Calculated properties

* interstitial H atom in the vicinity of the a-HfO2/a-In2O3 interface, on the a-In2O3 side, 1.7 Å from interface 2, bonds: 1 O at charge +1, 2 In at charge -1: HISS (remark: one site in one model; one charge is only metastable; the same calculation in HSE06 missed its lab check) trap energy ET − EV for the +1/-1 transition, with respect to the a-In2O3 valence band 4.45 eV